Simulation summary

compound, space group, case, theory, remark, result, experimental value
Hf4GaP, "I422, #97", -, GGA-PBEsol, -, ρλ figure of merit for basal-plane transport 26.16 10⁻¹⁶ Ω m²; (ρλ)_c 12.12 10⁻¹⁶ Ω m²; νH 0.220; longitudinal sound speed in the polycrystalline material 4.730 km/s; transverse acoustic velocity vT in polycrystalline form 2.834 km/s; ΘD (elastic) 355.4 K, -
ordered LaZn0.5Hg2.5Si, "Amm2, #38", -, r2SCAN+SOC, -, cell volume per atom 22 A^3/atom, -
Hf3TiCN3, Pmmm, -, PET-OMAD-S (machine-learned potential), without LO-TO splitting, ω_max(Γ) 651 cm⁻¹, -
Ca6Sn2O, "Fm-3m, #225", -, vdW-DF-cx, doubtful: it includes the strain energy of another functional's geometry, formation energy per atom -1.3 eV atom⁻¹, -
SrZnPd4, "Cmmm, #65", -, r²SCAN, doubtful: the cell and its end members may not have kept one structure, mixing energy relative to SrZn5 and SrPd5 in the P6/mmm structure -216.5 meV atom⁻¹, -
inverse perovskite Sr3SnO, -, (001)-plane biaxial strain: +1.2%, DFT-LDA, -, cell volume per atom 26 A^3/atom, -
Sc3IrIn2Al3, "P-62m, #189", -, TM, -, density of states within about 0.2 eV of the Fermi energy 0.383 states/eV per atom, -
HfZrTiSe4S2, "Cm, #8", -, rVV10, doubtful: the cell and its end members may not have kept one structure, mixing energy relative to HfZrTiS6 and HfZrTiSe6 in the Cm structure -4.650 meV atom⁻¹, -
Zn2RhCu, P4mm, -, PET-OMat-S (machine-learned potential), -, elastic stiffness c11 119.3 GPa; elastic stiffness c12 127.1 GPa; elastic stiffness c13 112.4 GPa; elastic stiffness c33 188.2 GPa; elastic stiffness c44 57.93 GPa, -
KNbO3, "R-3, #148", -, r²SCAN, -, calculated density 3.933 g cm⁻³; ⟨dNN⟩ 2.056 Å; unit-cell parameter a 5.456 Å; unit-cell edge length c 17.69 Å; average of the 6 shortest interatomic distances from the K site 2.719 Å, "KNbO3 (orthorhombic, Amm2): density = 4.617 g/cm³"
InGeBi, "Cm, #8", -, GGA-PBEsol, -, cell volume per atom 25 A^3/atom, -
Ga3NAs2, "Imm2, #44", -, HLE17, -, density of states within about 0.2 eV of the Fermi energy 0.023 states/eV per atom, -